| crystal | space group | theory | result |
|---|---|---|---|
| Sr2Cu4Ga3Ge | P-4m2 | DFT-r2SCAN | Vzz at the Sr nucleus -1.08 ×10²¹ V/m²; strontium electric field gradient (EFG) asymmetry parameter 0.80; Sr quadrupolar coupling magnitude 7.98 MHz; maximum strontium nuclear quadrupole resonance (NQR) frequency 1.26 MHz; Vzz at the Ge nucleus -9.08 ×10²¹ V/m²; germanium electric field gradient (EFG) asymmetry parameter 0.00 |
| ZrAu4Al3 | R-3m | DFT-r2SCAN | Vzz at the Zr nucleus 0.03 ×10²¹ V/m² |
| Pb4GaRb3 | Pmmn | DFT-r2SCAN | Vzz at the Ga nucleus -3.11 ×10²¹ V/m²; gallium electric field gradient (EFG) asymmetry parameter 0.05; Ga quadrupolar coupling magnitude 12.9 MHz; maximum gallium nuclear quadrupole resonance (NQR) frequency 6.43 MHz |
| Rb2SiBr6 | Fm-3m | r2SCAN+rVV10 | Vzz at the Rb nucleus 0.00 ×10²¹ V/m²; Vzz at the Si nucleus 0.00 ×10²¹ V/m²; Vzz at the Br nucleus 41.0 ×10²¹ V/m²; bromine electric field gradient (EFG) asymmetry parameter 0.00; Br quadrupolar coupling magnitude 306 MHz; maximum bromine nuclear quadrupole resonance (NQR) frequency 153 MHz |
| Ni7CrAs2Te2 | I4/mmm | DFT-r2SCAN | Vzz at the As nucleus -5.47 ×10²¹ V/m²; arsenic electric field gradient (EFG) asymmetry parameter 0.00; As quadrupolar coupling magnitude 41.1 MHz; maximum arsenic nuclear quadrupole resonance (NQR) frequency 20.5 MHz |
| Cs2Cd2Po2S | C2/m | r2SCAN+rVV10 | Vzz at the Po nucleus -30.6 ×10²¹ V/m²; polonium electric field gradient (EFG) asymmetry parameter 0.59; Vzz at the S nucleus 13.6 ×10²¹ V/m²; sulfur electric field gradient (EFG) asymmetry parameter 0.07; S quadrupolar coupling magnitude 22.8 MHz; maximum sulfur nuclear quadrupole resonance (NQR) frequency 11.4 MHz |
| AlYLa6 | P4/mmm | DFT-r2SCAN | Vzz at the Y nucleus -3.05 ×10²¹ V/m²; yttrium electric field gradient (EFG) asymmetry parameter 0.00; Vzz at the Al nucleus 0.47 ×10²¹ V/m²; aluminum electric field gradient (EFG) asymmetry parameter 0.00; Al quadrupolar coupling magnitude 1.65 MHz; maximum aluminum nuclear quadrupole resonance (NQR) frequency 0.495 MHz |
| Ta2O5 | C2/m | DFT-r2SCAN | Vzz at the Ta nucleus 20.4 ×10²¹ V/m²; tantalum electric field gradient (EFG) asymmetry parameter 0.55; Ta quadrupolar coupling magnitude 1563 MHz; maximum tantalum nuclear quadrupole resonance (NQR) frequency 325 MHz |
| CeTlK2Cl6 | P2_1/c | r2SCAN+U | Vzz at the K nucleus 1.17 ×10²¹ V/m²; potassium electric field gradient (EFG) asymmetry parameter 0.69; K quadrupolar coupling magnitude 1.71 MHz; maximum potassium nuclear quadrupole resonance (NQR) frequency 0.923 MHz; Vzz at the Tl nucleus -4.72 ×10²¹ V/m²; thallium electric field gradient (EFG) asymmetry parameter 0.30 |
| Al4Au2Ba | Pnma | DFT-r2SCAN | Vzz at the Ba nucleus 2.03 ×10²¹ V/m²; barium electric field gradient (EFG) asymmetry parameter 0.40; Ba quadrupolar coupling magnitude 11.6 MHz; maximum barium nuclear quadrupole resonance (NQR) frequency 5.93 MHz |
| Ru2ThGeSi | I4mm | DFT-r2SCAN | Vzz at the Th nucleus -34.3 ×10²¹ V/m²; thorium electric field gradient (EFG) asymmetry parameter 0.00; Th quadrupolar coupling magnitude 2578 MHz; maximum thorium nuclear quadrupole resonance (NQR) frequency 774 MHz; Vzz at the Ru nucleus -1.78 ×10²¹ V/m²; ruthenium electric field gradient (EFG) asymmetry parameter 0.75 |
| RuFeV2 | P4/mmm | DFT-r2SCAN | Vzz at the Ru nucleus 0.54 ×10²¹ V/m²; ruthenium electric field gradient (EFG) asymmetry parameter 0.00; Ru quadrupolar coupling magnitude 6.06 MHz; maximum ruthenium nuclear quadrupole resonance (NQR) frequency 1.82 MHz |